| Compound | Space group | Case | Functional | Remark | Result |
|---|---|---|---|---|---|
| Cu on Pd's site in free-standing monolayer PdSe2 (pentagonal) | - | - | r²SCAN+rVV10 + spin-orbit coupling | such values missed their lab check | transition level above valence band (+1/0) 0.12 eV; transition level below conduction band (+1/0) 1.49 eV; transition level relative to the vacuum level (+1/0) -5.49 eV; transition level above valence band (0/-1) 1.67 eV; transition level below conduction band (0/-1) -0.07 eV; transition level relative to the vacuum level (0/-1) -3.93 eV |
| ordered Hf0.5Zr0.5O2 | No. 7 | substitutional W on the Hf site, spin state with total moment 1 μB for defect charge -3 and 0 μB for defect charge -4 | DD-r²SCAN | - | transition level above valence band (-3/-4) 5.88 eV; transition level below conduction band (-3/-4) 0.45 eV |
| Ta on Zr's site beside an adatom of H in free-standing monolayer 1T-ZrS2 | - | - | dielectric-dependent range-separated hybrid r²SCAN | such values missed their lab check | transition level above valence band (+2/+1) 1.59 eV; transition level below conduction band (+2/+1) 1.27 eV; transition level relative to the vacuum level (+2/+1) -5.92 eV; transition level above valence band (+1/0) 1.81 eV; transition level below conduction band (+1/0) 1.05 eV; transition level relative to the vacuum level (+1/0) -5.70 eV |
| alpha-Al2O3 | R-3c | Nb on Al's site | G0W0@r²SCAN + r²SCAN relaxation energies | less sure for a partly filled d or f shell; the host's gap may be too narrow; not converged with the cell's size; not checked against measurements | transition level above valence band (+2/+1) 4.26 eV |
| diamond-cubic Ge | - | C interstitial, ground-state configuration in each charge state | DD-r²SCAN | the spin is unsure | transition level above valence band (+1/0) 0.26 eV; pressure coefficient of the transition level's height above the valence band (+1/0) -10 meV/GPa; pressure coefficient of the transition level's depth below the conduction band (+1/0) 59 meV/GPa |
| Al5O12Y3 garnet | - | Ta interstitial | r²SCAN with HSE06 band edges | a lower state may be missing; spin-orbit coupling matters here, and is left out; less sure for a partly filled d or f shell; the host's gap may be too narrow | transition level above valence band (+2/+1) 5.08 eV; transition level below conduction band (+2/+1) 1.18 eV; transition level above valence band (+1/-1) 5.64 eV; transition level below conduction band (+1/-1) 0.61 eV |
| cubic AlAs | - | substitutional Bi on the Al site | G0W0@r²SCAN + r²SCAN relaxation energies | spin-orbit coupling matters here, and is left out; not converged with the cell's size; not checked against measurements | transition level above valence band (+2/+1) 0.62 eV; transition level above valence band (+1/0) 1.22 eV |
| beta-Ga2O3 | - | Ag interstitial | HSE06 + a hydrogenic model with r²SCAN's band mass | a lower state may be missing; less sure for a partly filled d or f shell; the host's gap may be too narrow; this method missed its lab check | transition level above valence band (+1/0) 4.19 eV; transition level below conduction band (+1/0) 0.03 eV |